At the r²SCAN+rVV10 level, Cs2 K1 Na1 S2 (space group Ibam) shows an electron density of states mass of 0.49 m_e, an effective density of conduction states at 300 K of 8.7e+18 per cm³, a distance to the next conduction band of 0.00 eV, a hole mass of 3.5 m_e, a hole density of states mass of 8.6 m_e and an effective density of valence states at 300 K of 6.3e+20 per cm³.
At the r²SCAN+rVV10 level, Cs2 Gd1 Na1 Sb2 (space group Ibam) shows an electron density of states mass of 1.9 m_e, an effective density of conduction states at 300 K of 6.5e+19 per cm³, a distance to the next conduction band of its spin of 0.00 eV, a hole mass of 1.1 m_e, a hole density of states mass of 2.0 m_e and an effective density of valence states at 300 K of 6.9e+19 per cm³.
At the r²SCAN+rVV10 level, KSb5S8 (space group Pc) shows an electron density of states mass of 1.9 m_e, an effective density of conduction states at 300 K of 6.5e+19 per cm³, a distance to the next conduction band of 0.00 eV, a hole mass of 5.0 m_e, a hole density of states mass of 6.2 m_e and an effective density of valence states at 300 K of 3.9e+20 per cm³.
At the r²SCAN+U level, Cl6 Ga1 In1 U1 (space group P-31c) shows an electron density of states mass of 14 m_e, an effective density of conduction states at 300 K of 1.3e+21 per cm³, a distance to the next conduction band of its spin of 0.00 eV, a distance to the conduction bottom of the other spin of 0.92 eV, a hole mass of 1.1 m_e and a hole density of states mass of 0.72 m_e.
At the DFT (r2SCAN) level, Ca1 O6 Pu1 Ti1 (space group P-31c) shows an electron density of states mass of 11 m_e, an effective density of conduction states at 300 K of 8.7e+20 per cm³, a distance to the next conduction band of its spin of 0.00 eV, a distance to the conduction bottom of the other spin of 0.62 eV, a hole mass of 17 m_e and a hole density of states mass of 13 m_e.
According to DFT (r2SCAN), Al2 Np2 O5 (space group P4/mmm) has an electron density of states mass of 7.1 m_e, an effective density of conduction states at 300 K of 4.8e+20 per cm³, a distance to the next conduction band of its spin of 0.01 eV, a hole mass of 1.2 m_e, a hole density of states mass of 2.0 m_e and an effective density of valence states at 300 K of 7.3e+19 per cm³.
According to r²SCAN+rVV10, Rb2TaI2Br4 (space group Fmmm) has an electron density of states mass of 2.0 m_e, an effective density of conduction states at 300 K of 7e+19 per cm³, a distance to the next conduction band of its spin of 0.22 eV, a hole mass of 11 m_e, a hole density of states mass of 10 m_e and an effective density of valence states at 300 K of 8.1e+20 per cm³.
According to DFT (r2SCAN), YZnAsS (space group R-3m) has an electron density of states mass of 0.41 m_e, an effective density of conduction states at 300 K of 6.6e+18 per cm³, a distance to the next conduction band of 1.07 eV, a hole mass of 0.49 m_e, a hole density of states mass of 0.47 m_e and an effective density of valence states at 300 K of 8.2e+18 per cm³.
At the DFT (r2SCAN) level, Cu2 S3 Ti1 (space group Cc) shows an electron density of states mass of 2.4 m_e, an effective density of conduction states at 300 K of 9.5e+19 per cm³, a distance to the next conduction band of 0.31 eV, a hole mass of 1.3 m_e, a hole density of states mass of 2.1 m_e and an effective density of valence states at 300 K of 7.4e+19 per cm³.
At the r²SCAN+rVV10 level, C$_{18}$H$_{24}$Br$_{4}$I$_{2}$S$_{8}$ (space group C2/m) shows an electron density of states mass of 3.4 m_e, an effective density of conduction states at 300 K of 1.5e+20 per cm³, a distance to the next conduction band of 1.60 eV, a hole mass of 4.9 m_e, a hole density of states mass of 6.4 m_e and an effective density of valence states at 300 K of 4e+20 per cm³.
According to DFT (r2SCAN), ZnP4O11 (space group P-1) has an electron density of states mass of 0.53 m_e, an effective density of conduction states at 300 K of 9.6e+18 per cm³, a distance to the next conduction band of 1.42 eV, a hole mass of 5.0 m_e, a hole density of states mass of 7.1 m_e and an effective density of valence states at 300 K of 4.7e+20 per cm³.
At the r²SCAN+rVV10 level, C$_{28}$H$_{34}$N$_{4}$O$_{4}$ (space group P-1) shows an electron density of states mass of 16 m_e, an effective density of conduction states at 300 K of 1.6e+21 per cm³, a distance to the next conduction band of 0.69 eV, a hole mass of 6.6 m_e, a hole density of states mass of 7.9 m_e and an effective density of valence states at 300 K of 5.6e+20 per cm³.